Computed values

At the r2SCAN level, an O atom (bonded to 1 In, 1 Ga and 2 Zn; 2.74 Å from the defect) at interstitial H (charge -1; as H on metal; nearest metals Zn at 1.6 Å, Zn at 1.8 Å, In at 2.7 Å, In at 2.7 Å and Zn at 3.2 Å) in non-crystalline InGaZnO₄ (remark: not checked against measurements; a learned potential made the glass; usually not the lowest form at this charge; includes a lasting rearrangement of the glass; without the cell's charged background, about 0.2 eV higher per unit of positive charge; with the core hole its sign may differ) shows an O 1s XPS binding energy shift (initial-state approximation) referenced to the mean of all O sites in the defect-free film of 0.19 eV and an initial-state O 1s core-level binding energy shift relative to the same atom in the defect-free structure of 0.02 eV.